DFT results

Compound	Space group	Method	Shear modulus of elasticity [GPa]	E [GPa]	ν	ρ_calc [g/cm³]	Bulk modulus (K) [GPa]	Universal elastic anisotropy index
Mg3Pd3Ga	No. 166	DFT (r2SCAN)	29.9	81.3	0.36	6.41	96.2	1.6
Sr6RhPd	No. 12	r2SCAN+rVV10	11.1	27.7	0.24	3.67	17.6	0.32